r2SCAN+rVV10 predicts that a gain peak (mostly the O-H stretch of weakly hydrogen-bonded OH bonded to Hf and Si) in the infrared difference spectrum (after less before, reacting groups only, field normal to the surface, 20 cm-1 line width) of the step Ga-O-H* + HfCl4 → Ga-O-HfCl3* + HCl (earlier: GaMe3 binds at O-H and loses Me as CH4, then H2O replaces the grafted group's Me with OH, releasing CH4 (twice)) on (101)-oriented alpha-cristobalite SiO₂ with 4.9 Q3 Si-OH surface sites per nm² (1.6 nm² surface cell) (remark: not checked against measurements; the product may have lower forms) has an infrared intensity gained (per cell, as that of one line of the same height) of 12 km/mol.